First-principles data

[r2SCAN+rVV10] amorphous titanium silicon oxide (Si/(Ti+Si) = 0.36) (remark: a learned potential made the glass; this method failed its lab check; its conductivities tend to be low): Allen–Feldman thermal conductivity κAF at T = 600 K = 1.21 W m⁻¹ K⁻¹
[r2SCAN+rVV10] amorphous Ge35S65 (remark: a learned potential made the glass; this method failed its lab check; its conductivities tend to be low): Allen–Feldman thermal conductivity κAF at T = 600 K = 0.242 W m⁻¹ K⁻¹
[r2SCAN+rVV10] amorphous Hf62Si38 oxynitride with 27% N (remark: a learned potential made the glass; this method failed its lab check; its conductivities tend to be low): Allen–Feldman thermal conductivity κAF at T = 100 K = 0.323 W m⁻¹ K⁻¹, Allen–Feldman thermal conductivity κAF at T = 150 K = 0.445 W m⁻¹ K⁻¹, Allen–Feldman thermal conductivity κAF at T = 200 K = 0.540 W m⁻¹ K⁻¹, Allen–Feldman thermal conductivity κAF at T = 250 K = 0.612 W m⁻¹ K⁻¹, Allen–Feldman thermal conductivity κAF at T = 400 K = 0.740 W m⁻¹ K⁻¹, Allen–Feldman thermal conductivity κAF at T = 500 K = 0.784 W m⁻¹ K⁻¹
[r2SCAN+rVV10] amorphous InGeSiZnOx (In:Ge:Si:Zn = 51:22:14:13) (remark: a learned potential made the glass; this method failed its lab check; its conductivities tend to be low): Allen–Feldman thermal conductivity κAF at T = 600 K = 0.721 W m⁻¹ K⁻¹
[r2SCAN+rVV10] amorphous (In₀.₆₁Ga₀.₃₉)₂O₃ (remark: a learned potential made the glass; this method failed its lab check; its conductivities tend to be low): Allen–Feldman thermal conductivity κAF at T = 100 K = 0.453 W m⁻¹ K⁻¹, Allen–Feldman thermal conductivity κAF at T = 150 K = 0.594 W m⁻¹ K⁻¹, Allen–Feldman thermal conductivity κAF at T = 200 K = 0.691 W m⁻¹ K⁻¹, Allen–Feldman thermal conductivity κAF at T = 250 K = 0.757 W m⁻¹ K⁻¹, Allen–Feldman thermal conductivity κAF at T = 400 K = 0.858 W m⁻¹ K⁻¹, Allen–Feldman thermal conductivity κAF at T = 500 K = 0.888 W m⁻¹ K⁻¹
[r2SCAN+rVV10] amorphous SiCN (atomic ratio Si:C:N = 23:59:18, 2.581 g/cm3) (remark: a learned potential made the glass; this method failed its lab check; its conductivities tend to be low): Allen–Feldman thermal conductivity κAF at T = 600 K = 1.77 W m⁻¹ K⁻¹
[r2SCAN+rVV10] amorphous Al78Ti22 oxide (remark: a learned potential made the glass; this method failed its lab check; its conductivities tend to be low): Allen–Feldman thermal conductivity κAF at T = 600 K = 1.75 W m⁻¹ K⁻¹
[r2SCAN+rVV10] amorphous titanium scandium zirconium oxide (Sc/(Ti+Sc+Zr) = 0.1, Zr/(Ti+Sc+Zr) = 0.05) (remark: a learned potential made the glass; this method failed its lab check; its conductivities tend to be low): Allen–Feldman thermal conductivity κAF at T = 100 K = 0.540 W m⁻¹ K⁻¹, Allen–Feldman thermal conductivity κAF at T = 150 K = 0.804 W m⁻¹ K⁻¹, Allen–Feldman thermal conductivity κAF at T = 200 K = 0.996 W m⁻¹ K⁻¹, Allen–Feldman thermal conductivity κAF at T = 250 K = 1.13 W m⁻¹ K⁻¹, Allen–Feldman thermal conductivity κAF at T = 400 K = 1.35 W m⁻¹ K⁻¹, Allen–Feldman thermal conductivity κAF at T = 500 K = 1.42 W m⁻¹ K⁻¹
[r2SCAN+rVV10] amorphous lanthanum zirconium hafnium oxide (Zr/(La+Zr+Hf) = 0.13, Hf/(La+Zr+Hf) = 0.07) (remark: a learned potential made the glass; this method failed its lab check; its conductivities tend to be low): Allen–Feldman thermal conductivity κAF at T = 600 K = 0.833 W m⁻¹ K⁻¹
[r2SCAN+rVV10] amorphous Si78Zr22 oxynitride with 35% N (remark: a learned potential made the glass; this method failed its lab check; its conductivities tend to be low): Allen–Feldman thermal conductivity κAF at T = 100 K = 0.391 W m⁻¹ K⁻¹, Allen–Feldman thermal conductivity κAF at T = 150 K = 0.563 W m⁻¹ K⁻¹, Allen–Feldman thermal conductivity κAF at T = 200 K = 0.689 W m⁻¹ K⁻¹, Allen–Feldman thermal conductivity κAF at T = 250 K = 0.783 W m⁻¹ K⁻¹, Allen–Feldman thermal conductivity κAF at T = 400 K = 0.955 W m⁻¹ K⁻¹, Allen–Feldman thermal conductivity κAF at T = 500 K = 1.02 W m⁻¹ K⁻¹
[r2SCAN+rVV10] amorphous Ba34Zr8Te58 oxide (remark: a learned potential made the glass; this method failed its lab check; its conductivities tend to be low): Allen–Feldman thermal conductivity κAF at T = 100 K = 0.267 W m⁻¹ K⁻¹, Allen–Feldman thermal conductivity κAF at T = 150 K = 0.319 W m⁻¹ K⁻¹, Allen–Feldman thermal conductivity κAF at T = 200 K = 0.353 W m⁻¹ K⁻¹, Allen–Feldman thermal conductivity κAF at T = 250 K = 0.377 W m⁻¹ K⁻¹, Allen–Feldman thermal conductivity κAF at T = 400 K = 0.416 W m⁻¹ K⁻¹, Allen–Feldman thermal conductivity κAF at T = 500 K = 0.428 W m⁻¹ K⁻¹
[r2SCAN+rVV10] amorphous Si90Y10 oxide (remark: a learned potential made the glass; the cells have voids; this method failed its lab check; its conductivities tend to be low): Allen–Feldman thermal conductivity κAF at T = 100 K = 0.431 W m⁻¹ K⁻¹, Allen–Feldman thermal conductivity κAF at T = 150 K = 0.594 W m⁻¹ K⁻¹, Allen–Feldman thermal conductivity κAF at T = 200 K = 0.708 W m⁻¹ K⁻¹, Allen–Feldman thermal conductivity κAF at T = 250 K = 0.792 W m⁻¹ K⁻¹, Allen–Feldman thermal conductivity κAF at T = 400 K = 0.942 W m⁻¹ K⁻¹, Allen–Feldman thermal conductivity κAF at T = 500 K = 0.998 W m⁻¹ K⁻¹
[r2SCAN+rVV10] amorphous Ge–Te–Se (16 at.% Ge, 34 at.% Te and 50 at.% Se) (remark: a learned potential made the glass; this method failed its lab check; its conductivities tend to be low): Allen–Feldman thermal conductivity κAF at T = 600 K = 0.130 W m⁻¹ K⁻¹
[r2SCAN+rVV10] amorphous Ge–Se–S (28 at.% Ge, 49 at.% Se and 23 at.% S) (remark: a learned potential made the glass; this method failed its lab check; its conductivities tend to be low): Allen–Feldman thermal conductivity κAF at T = 100 K = 0.126 W m⁻¹ K⁻¹, Allen–Feldman thermal conductivity κAF at T = 150 K = 0.135 W m⁻¹ K⁻¹, Allen–Feldman thermal conductivity κAF at T = 200 K = 0.140 W m⁻¹ K⁻¹, Allen–Feldman thermal conductivity κAF at T = 250 K = 0.142 W m⁻¹ K⁻¹, Allen–Feldman thermal conductivity κAF at T = 400 K = 0.145 W m⁻¹ K⁻¹, Allen–Feldman thermal conductivity κAF at T = 500 K = 0.146 W m⁻¹ K⁻¹
[r2SCAN+rVV10] amorphous Al-Sc-O-N (cation ratio Al:Sc = 85:15, N/(N+O) = 0.5) (remark: a learned potential made the glass; this method failed its lab check; its conductivities tend to be low): Allen–Feldman thermal conductivity κAF at T = 100 K = 0.540 W m⁻¹ K⁻¹, Allen–Feldman thermal conductivity κAF at T = 150 K = 0.858 W m⁻¹ K⁻¹, Allen–Feldman thermal conductivity κAF at T = 200 K = 1.10 W m⁻¹ K⁻¹, Allen–Feldman thermal conductivity κAF at T = 250 K = 1.27 W m⁻¹ K⁻¹, Allen–Feldman thermal conductivity κAF at T = 400 K = 1.56 W m⁻¹ K⁻¹, Allen–Feldman thermal conductivity κAF at T = 500 K = 1.66 W m⁻¹ K⁻¹
[r2SCAN+rVV10] amorphous ZnWInOx (Zn:W:In = 74:20:6) (remark: a learned potential made the glass; this method failed its lab check; its conductivities tend to be low): Allen–Feldman thermal conductivity κAF at T = 600 K = 0.660 W m⁻¹ K⁻¹
[r2SCAN+rVV10] amorphous titanium bismuth oxide (Bi/(Ti+Bi) = 0.15) (remark: a learned potential made the glass; this method failed its lab check; its conductivities tend to be low): Allen–Feldman thermal conductivity κAF at T = 100 K = 0.465 W m⁻¹ K⁻¹, Allen–Feldman thermal conductivity κAF at T = 150 K = 0.694 W m⁻¹ K⁻¹, Allen–Feldman thermal conductivity κAF at T = 200 K = 0.862 W m⁻¹ K⁻¹, Allen–Feldman thermal conductivity κAF at T = 250 K = 0.982 W m⁻¹ K⁻¹, Allen–Feldman thermal conductivity κAF at T = 400 K = 1.18 W m⁻¹ K⁻¹, Allen–Feldman thermal conductivity κAF at T = 500 K = 1.24 W m⁻¹ K⁻¹
[r2SCAN+rVV10] amorphous ZnWGaOx (Zn:W:Ga = 62:20:18) (remark: a learned potential made the glass; this method failed its lab check; its conductivities tend to be low): Allen–Feldman thermal conductivity κAF at T = 100 K = 0.384 W m⁻¹ K⁻¹, Allen–Feldman thermal conductivity κAF at T = 150 K = 0.486 W m⁻¹ K⁻¹, Allen–Feldman thermal conductivity κAF at T = 200 K = 0.550 W m⁻¹ K⁻¹, Allen–Feldman thermal conductivity κAF at T = 250 K = 0.594 W m⁻¹ K⁻¹, Allen–Feldman thermal conductivity κAF at T = 400 K = 0.663 W m⁻¹ K⁻¹, Allen–Feldman thermal conductivity κAF at T = 500 K = 0.685 W m⁻¹ K⁻¹
[r2SCAN+rVV10] amorphous As27Se73 (remark: a learned potential made the glass; this method failed its lab check; its conductivities tend to be low): Allen–Feldman thermal conductivity κAF at T = 600 K = 0.145 W m⁻¹ K⁻¹
[r2SCAN+rVV10] amorphous Ge–As–Te–S (40 at.% Ge, 10 at.% As, 43 at.% Te and 7 at.% S) (remark: a learned potential made the glass; this method failed its lab check; its conductivities tend to be low): Allen–Feldman thermal conductivity κAF at T = 100 K = 0.139 W m⁻¹ K⁻¹, Allen–Feldman thermal conductivity κAF at T = 150 K = 0.146 W m⁻¹ K⁻¹, Allen–Feldman thermal conductivity κAF at T = 200 K = 0.148 W m⁻¹ K⁻¹, Allen–Feldman thermal conductivity κAF at T = 250 K = 0.150 W m⁻¹ K⁻¹, Allen–Feldman thermal conductivity κAF at T = 400 K = 0.151 W m⁻¹ K⁻¹, Allen–Feldman thermal conductivity κAF at T = 500 K = 0.152 W m⁻¹ K⁻¹
[r2SCAN+rVV10] amorphous Ge–As–Te–Se (15 at.% Ge, 10 at.% As, 46 at.% Te and 29 at.% Se) (remark: a learned potential made the glass; this method failed its lab check; its conductivities tend to be low): Allen–Feldman thermal conductivity κAF at T = 600 K = 0.125 W m⁻¹ K⁻¹
[r2SCAN+rVV10] amorphous AlSiYOx (Al:Si:Y = 74:18:8) (remark: a learned potential made the glass; this method failed its lab check; its conductivities tend to be low): Allen–Feldman thermal conductivity κAF at T = 100 K = 0.498 W m⁻¹ K⁻¹, Allen–Feldman thermal conductivity κAF at T = 150 K = 0.766 W m⁻¹ K⁻¹, Allen–Feldman thermal conductivity κAF at T = 200 K = 0.969 W m⁻¹ K⁻¹, Allen–Feldman thermal conductivity κAF at T = 250 K = 1.12 W m⁻¹ K⁻¹, Allen–Feldman thermal conductivity κAF at T = 400 K = 1.37 W m⁻¹ K⁻¹, Allen–Feldman thermal conductivity κAF at T = 500 K = 1.45 W m⁻¹ K⁻¹
[r2SCAN+rVV10] amorphous AsTeSe (atomic ratio As:Te:Se = 50:40:10) (remark: a learned potential made the glass; this method failed its lab check; its conductivities tend to be low): Allen–Feldman thermal conductivity κAF at T = 600 K = 0.140 W m⁻¹ K⁻¹
[r2SCAN+rVV10] amorphous AlNbOx (Al:Nb = 50:50) (remark: a learned potential made the glass; this method failed its lab check; its conductivities tend to be low): Allen–Feldman thermal conductivity κAF at T = 100 K = 0.433 W m⁻¹ K⁻¹, Allen–Feldman thermal conductivity κAF at T = 150 K = 0.615 W m⁻¹ K⁻¹, Allen–Feldman thermal conductivity κAF at T = 200 K = 0.747 W m⁻¹ K⁻¹, Allen–Feldman thermal conductivity κAF at T = 250 K = 0.844 W m⁻¹ K⁻¹, Allen–Feldman thermal conductivity κAF at T = 400 K = 1.01 W m⁻¹ K⁻¹, Allen–Feldman thermal conductivity κAF at T = 500 K = 1.07 W m⁻¹ K⁻¹